{"compound": "a-GaZnO (Ga:Zn = 2:1)", "system": "Zn atom (neighbours O at 1.94, 1.96, 1.99 and 2.01 Å; nearest metal Zn at 3.01 Å), quenched sample no. 4, free of defects", "method": "r²SCAN ΔSCF", "remark": "not checked against measurements; a learned potential made the glass", "Zn 2p core-level binding energy shift relative to the Zn average in the defect-free film [eV]": -0.30}
{"compound": "the reaction cyclo[CCCH2CH2CH(O)CCH2CH]* + O* → cyclo[CCCH2CH2CH(O)CCHCH]* + OH* on Ir(100)", "method": "rev-vdW-DF2", "remark": "this method missed its lab check", "activation energy relative to the separately adsorbed reactants [eV]": 1.06}
{"compound": "Y migration along the hcp Ru (10-12)[1-210] symmetric tilt GB", "method": "r²SCAN", "remark": "this method missed its lab check", "E_seg relative to the most stable bulk Ru site (negative = bound) [eV]": -1.51}
{"compound": "Nb", "space_group": "Im-3m", "system": "Co on Nb's site at the 1/2⟨111⟩ edge dislocation, Burgers vector 1/2⟨111⟩, line along ⟨112⟩, glide plane (110), one defect per 8.0 Å of line", "method": "RPBE on PBEsol geometries", "remark": "the same calculation in r2SCAN missed its lab check in other metals", "defect–dislocation binding energy, positive for attraction [eV]": 0.65}
{"compound": "(Li, Ga)-codoped w-ZnO with Li on 16.7% and Ga on 16.7% of cation sites", "system": "fully relaxed, single Zn32Li8Ga8O48 SQS, single domain", "method": "LDA", "remark": "not checked against measurements", "e33 [C/m²]": 1.33, "e31 [C/m²]": -0.60, "e15 [C/m²]": -0.52, "substrate-clamped piezoelectric coefficient (e31,f) [C/m²]": -1.26}
{"compound": "zinc-blende ZnS", "system": "Zn vacancy (V_Zn), overall spin moment 0 μB when the defect charge is 0, 1 μB when it is -1", "method": "HISS", "remark": "one charge is never the lowest (negative U); such values missed their lab check", "vertical photoionization energy for hole emission from charge state 0 [eV]": 3.90}
{"compound": "B4 ZnO", "system": "C atom occupying an O lattice site (C_O), orientationally averaged, 1×10²⁰ cm⁻³ defects in the +4 charge state, C displaced on relaxation into an interstitial–vacancy-like pair, without phonon–carrier scattering", "method": "r²SCAN + T-matrix and Boltzmann transport", "remark": "this method missed its lab check on dopants that give free carriers; the defect's scattering is probably a little low; rough, as an atom is too loosely held to be harmonic", "phonon thermal conductivity kph at 300 K for a Casimir length of 20 nm [W/m-K]": 6.73, "phonon thermal conductivity kph at 300 K for a Casimir length of 100 nm [W/m-K]": 9.55, "phonon thermal conductivity kph at 300 K for a Casimir length of 1000 nm [W/m-K]": 11.4}
{"compound": "gas-phase ligand exchange Sb(N(CH3)2)3 + SiH2Cl2 → Sb(N(CH3)2)2Cl + SiH2ClN(CH3)2", "method": "r²SCAN-D4//ωB97X-D3(BJ)", "remark": "not checked against measurements", "molar reaction enthalpy ΔrH at T = 298 K [kJ/mol]": -63.2}
{"compound": "hydroxylated m-HfO2(001) at a bridging OH coverage of 7.6 nm⁻²", "system": "surface Hf atom (bonded to 6 O, and to As of the adsorbate; 1.1 Å below the adsorbate-free surface's top heavy atom) beside intact adsorbed AsH3, surface concentration Γ = 0.95 nm⁻²", "method": "r²SCAN ΔSCF on r²SCAN+rVV10 geometries", "remark": "its lab check passed, but had no case like this; its calibration, in a metal, may not carry over; less sure for a transition metal in a compound", "Hf 4f7/2 BE (vs. E_vac of the adsorbate-free surface, one-point calibration to experiment) [eV]": 21.35}
{"compound": "wurtzite GaN", "system": "Fe–As complex (Fe_Ga–As_N), charge -1, spin 2, about C1 symmetry, nucleus: As with 3 Ga at 2.26 Å and 1 Fe at 2.31 Å, part of the defect, 2.31 Å from the atom with the most spin", "method": "r²SCAN on HSE06 geometries", "remark": "the isotropic part lacks core polarization; in a test radical the isotropic part was over 25% off the all-electron value", "isotropic part of the ⁷⁵As hyperfine interaction [MHz]": 82.6, "⁷⁵As anisotropic HFCC (A∥ − A_iso)/2 [MHz]": 3.43}
{"compound": "Tm-substituted polar orthorhombic Hf0.5Zr0.5O2 with Tm on 6.25% of cation sites and 1.56% of the O sites vacant to compensate it", "system": "σ = 0, Hf15Zr15Tm2O63 SQS (one configuration), homogeneous P reversal through P4_2/nmc", "method": "r²SCAN", "remark": "the same calculation in r2SCAN+rVV10 missed its lab check; real films switch at far lower fields", "intrinsic Ec from the steepest slope of the path (forward) [MV/cm]": 11.1, "intrinsic switching field from the maximum slope of the energy path, backward [MV/cm]": 8.9}
{"compound": "Mg- and Ta-codoped o-Hf0.5Zr0.5O2 (Pca2₁), Mg at 6.25% and Ta at 12.5% of the cation sublattice", "system": "unstressed, a single quasi-random Hf13Zr13Ta4Mg2O64 supercell, uniform P reversal in which polar and spacer layers trade places", "method": "r²SCAN", "remark": "the same calculation in r2SCAN+rVV10 missed its lab check; another path to the same state is lower; real films switch at far lower fields", "intrinsic Ec from the steepest slope of the path (forward) [MV/cm]": 8.9, "intrinsic switching field from the maximum slope of the energy path, backward [MV/cm]": 12.9}
{"compound": "substitutional selenium on the tungsten sublattice of an unsupported 2H-WSe2 monolayer at 4% tensile biaxial strain", "method": "HSE06", "remark": "a charge is only barely stable; such values missed their lab check", "donor level (0/+) above Ev [eV]": 0.10, "donor level (0/+) below Ec [eV]": 1.38, "charge-state transition energy E(+1/0) on the absolute vacuum scale [eV]": -5.49}
{"compound": "amorphous In-Ga-Zn oxide (In:Ga:Zn = 5:1:6)", "system": "O atom (bonded to 2 In and 1 Zn; 2.66 Å from the defect) at an O vacancy (charge +2; the missing O was bonded to 2 In and 2 Zn; nearest metals Zn at 2.1 Å, In at 2.2 Å, In at 2.6 Å, Zn at 2.8 Å and Zn at 3.1 Å)", "method": "HSE06 on r²SCAN geometries", "remark": "such values missed their lab check; a learned potential made the glass", "C_Q (e²qQ/h) of ¹⁷O [MHz]": 4.98}
{"compound": "alpha-quartz GeO2", "space_group": "P3121, No. 152", "system": "In_i migration, path: the lowest for long-range travel along one line, charge +3", "method": "r²SCAN", "remark": "a rival form or path lies close; an unconfirmed saddle; not checked against measurements", "lowest eigenvalue of the saddle-point elastic dipole tensor relative to the orientation-averaged ground state (positive for lattice expansion) [eV]": -4.6, "ΔP2 (ΔP1 ≤ ΔP2 ≤ ΔP3), principal values of the saddle-point elastic dipole minus the orientation-averaged ground-state dipole, positive = expansive [eV]": -1.7, "ΔP_max, largest principal elastic dipole of the transition state after subtracting the orientation-averaged ground-state dipole (positive for dilatation of the crystal) [eV]": 4.9}
{"compound": "α-cristobalite SiO2(101) with 4.9 single silanols per nm²", "system": "reaction O-Ta(NMe2)4* + H2O2 → O-Ta(NMe2)3(OOH)* + HNMe2 (co-reactant's ligand exchange; following O-H* + Ta(NMe2)5 → O-Ta(NMe2)4* + HNMe2; the grafted Ta is bonded to one O of the surface), 1.63 nm² cell", "method": "r²SCAN+rVV10", "remark": "charges from the smooth valence density", "transition-state Bader charge of the reacting tantalum atom [e]": 2.68, "transition-state Bader charge of the reacting nitrogen atom [e]": -1.27, "transition-state Bader charge of the reacting oxygen atom [e]": -0.74, "transition-state Bader charge of the reacting hydrogen atom [e]": 0.65}
{"compound": "gas-phase dissociative ionization e⁻ + MnCp(C2Me2)(CO) → MnCp(C2Me2)⁺ + CO + 2 e⁻", "system": "C2Me2: 2-butyne", "method": "r²SCAN-D4//ωB97X-D3(BJ)", "remark": "not checked against measurements; a ground state's spin is unsure", "thermochemical threshold at 0 K [eV]": 7.26}
{"compound": "the second transition state in the aqueous cleavage of the Y-O bond of Y(OH)2(H2O)-OSi(OH)3 (a cluster model of a silicate of Y) by H3PO4", "system": "3 further explicit waters, etchant at 1 mol/L, a path on which the metal first binds the new group; at this point: Y-O forms", "method": "B3LYP-D4/C-PCM", "interatomic distance r(Y-O) for the bond to the departing group [Å]": 2.166, "imaginary frequency (absolute value) [cm-1]": 104, "length of the forming Y–O bond [Å]": 2.999, "entering group–reaction centre–leaving group angle [degrees]": 78}
{"compound": "Ta(110) (clean surface)", "system": "surface Ta atom (bonded to H and 10 Ta, and to N of the adsorbate; level with the adsorbate-free surface's top heavy atom) beside the adsorbed product of the step NH3 → NH2* + H* (NH3 dissociates at a bond to H), surface concentration Γ = 0.81 nm⁻²", "method": "PBEsol ΔSCF on r²SCAN+rVV10 geometries", "remark": "the product may have lower forms", "Ta 4f7/2 core-level binding energy relative to EF (calibrated against one experimental peak) [eV]": 22.11, "Ta 4f7/2 core-level shift with respect to the substrate line [eV]": 0.55}
{"compound": "acac adsorbed on Al-terminated θ-CuAl2(001) precovered with 10.9 Al per nm²", "system": "1.83 nm² cell, acac: acetylacetonate", "method": "optB88-vdW//rev-vdW-DF2", "remark": "the same calculation in rev-vdW-DF2 missed its lab check on clean surfaces; the surface itself rearranges; the layer rearranges into a higher form than its reference, and a lower one may exist", "energy of formation from CH4(g), H2O(g) and H2(g) [eV]": 2.55}
{"compound": "ordered Hf0.5Zr0.5O2", "space_group": "Pc, No. 7", "system": "Ti–C complex (Ti_Hf–C_O), polar orthorhombic phase, Hf and Zr in alternate (001) planes, charge -2, on the O site with 2 Hf at 2.12 to 2.24 Å and 2 Zr at 2.15 to 2.26 Å, atom: Zr with 6 O at 2.09 to 2.27 Å and 1 C at 2.16 Å, 2.2 Å from the defect", "method": "PBEsol ΔSCF on r²SCAN geometries", "remark": "such values missed their lab check, which had only other elements", "ΔEB(Zr 3d) relative to the perfect crystal [eV]": -1.25}
{"compound": "H_i defect in amorphous In-W oxide, cation ratio In:W = 5:1", "system": "Δμ = 0 relative to ½H2, EF = CBM, sample 2 with 165 atoms", "method": "HSE06", "remark": "a learned potential made the glass; not checked against measurements; includes a lasting rearrangement of the glass", "formation energy at the energetically preferred site for a hydroxyl beside a pair of trapped electrons, net charge -1 [eV]": -0.36}
{"compound": "Pbcn ZrO2 (100) slab in vacuum (6 cation layers)", "system": "Miller indices referred to a 5.0 × 5.6 × 5.2 Å cell, 1 HF adsorbed per 29 Å² surface cell on each side", "method": "one-shot HSE06 on r²SCAN+rVV10 orbitals and geometries", "remark": "not checked against measurements; the Pbcn crystal isn't quite a minimum", "E_surf (mean of both faces, relative to the crystal and free HF at 0 K) [J m-2]": 0.6, "ΔE vs. bulk m-phase (P21/c) and free HF at 0 K [meV per cation]": 283.4}
{"compound": "a-InGaZnO4 at a low density of 5.53 g/cm³", "system": "O atom (neighbours Zn at 1.90 Å (which has 4 O), Ga at 1.96 Å (6 O), In at 2.09 Å (6 O)), defect-free quenched configuration #7, spectral broadening 1 eV, measured ZnO peak used as the energy calibration standard", "method": "LAK with a full core hole on r²SCAN geometries", "remark": "such values missed their lab check; a learned potential made the glass", "O K-edge XAS peak position (5th of 5 peaks) [eV]": 545.9}
{"compound": "free-standing wurtzite (P6_3mc) AlN(10-10) slab with 6 cation layers", "system": "3x2 cell, bare film, Sc-doped at 1 Al sites, cell area 92 Å², dopants in the central layers", "method": "one-shot HSE06 on r²SCAN+rVV10 orbitals and geometries", "remark": "not checked against measurements; the k-mesh can miss a band edge", "ionization energy (IE) on the side with the higher vacuum energy [eV]": 6.46, "IP (surface with the lower vacuum level) [eV]": 6.42, "χ (face with higher E_vac) [eV]": 2.50, "electron affinity of the surface with the lower vacuum level [eV]": 2.46, "calculated electronic band gap (counting any surface states) [eV]": 4.0}
{"compound": "beta-Ga2O3", "space_group": "C2/m, No. 12", "system": "Sr atom occupying a Ga lattice site (Sr_Ga), charge 0, spin 1/2, on the Ga site with 6 O at a mean 2.00 Å, about C1 symmetry, nucleus: Ga with 6 O at 1.93 to 2.09 Å, 2.09 Å from the atom with the most spin", "method": "r²SCAN on HSE06 geometries", "remark": "a lower, rearranged state exists", "net unpaired spin inside the atomic Voronoi polyhedron [electrons]": -0.003}
{"compound": "H-terminated diamond(111) (one H per surface C atom)", "system": "band of the antisymmetric C-H stretch of CH3 bonded to N (the lower in wavenumber of 2 such; 6 modes per cell) at the reacting site after the step C-H* + Hf(NMe2)4 → C-Hf(NMe2)3* + HNMe2, 0.9 nm² per periodic cell", "method": "rev-vdW-DF2", "remark": "not checked against measurements; the product may have lower forms", "infrared intensity I⊥ (per cell, field perpendicular to the surface plane) [km/mol]": 160}
{"compound": "one N2 molecule on free-standing monolayer h-BN with a pyrene-shaped 16-atom pore (four fused rings) whose 10 edge atoms are each terminated by one H", "system": "in its physisorption well on the upper side, the relaxed defect's two sides differing and one being called the upper", "method": "r²SCAN+rVV10", "maximal single-atom displacement in the host sheet [Å]": 0.42, "total spin magnetic moment [Bohr magnetons]": 0.00}
{"compound": "Co2(CO)8/SiHCl3/H2 thermal ALD of CoSi2 (dosed in that order) on Co/Si-terminated CoSi2(110)", "system": "doses: 10 Pa for 2 s then 100 Pa for 10 s then 100 Pa for 10 s, with 5 s purges", "method": "a mean-field microkinetic model on rev-vdW-DF2 (worse than guessing on published processes)", "remark": "this model missed its lab check; growth from the precursor alone may be false; the model has no sink for the precursor's carbon, so any that stays limits growth; no growth of CoSi2; that may be false, as this functional puts deposition too far uphill", "net per-cycle Co growth at 100 °C [atoms/nm²]": 0.0062, "net per-cycle Si growth at 100 °C [atoms/nm²]": 0.0062, "net per-cycle Co growth at 200 °C [atoms/nm²]": 0.13, "net per-cycle Si growth at 200 °C [atoms/nm²]": 0.0062}
{"compound": "pre-reactive complex for gas-phase ligand exchange between TaHCl4 and AlH3 to form TaH2Cl3 and AlH2Cl", "system": "multiplicity: singlet", "method": "ωB97X-D3(BJ)", "Ta-Cl internuclear distance for the bond broken in going from reactants to products [Å]": 2.30, "Mayer bond order of the Ta–Cl bond broken in the reaction": 1.21, "Al-H internuclear distance for the bond broken in going from reactants to products [Å]": 1.72, "Mayer bond order of the Al–H bond broken in the reaction": 0.41, "r_Ta–H (bond formed during the reaction) [Å]": 1.90, "Ta-H MBO (bond formed on reaction)": 0.50}
{"compound": "the reaction AlH2(Me-amd)* → AlH2* + Me-amd* on Al/Ru-terminated RuAl(110)", "system": "Me-amd: N,N'-dimethylacetamidinate", "method": "RPBE//rev-vdW-DF2", "remark": "this method puts whole depositions too far uphill", "energy of reaction with all species adsorbed separately [eV]": 1.43}
{"compound": "4H-SiC", "system": "La atom occupying a Si lattice site (La_Si), 4H structure, k site of the Si sublattice, charge-neutral, 1 unpaired spin, 1E20 defects/cm3", "method": "r²SCAN + T-matrix and Boltzmann transport", "remark": "this method missed its lab check; leaves out scattering by the defect's spin or reorientation", "average inverse relaxation time for phonon-defect scattering at 2 THz [ns⁻¹]": 22, "average inverse relaxation time for phonon-defect scattering at 3 THz [ns⁻¹]": 320, "average inverse relaxation time for phonon-defect scattering at 4 THz [ns⁻¹]": 99, "average inverse relaxation time for phonon-defect scattering at 6 THz [ns⁻¹]": 59, "average inverse relaxation time for phonon-defect scattering at 8 THz [ns⁻¹]": 98, "average inverse relaxation time for phonon-defect scattering at 12 THz [ns⁻¹]": 100}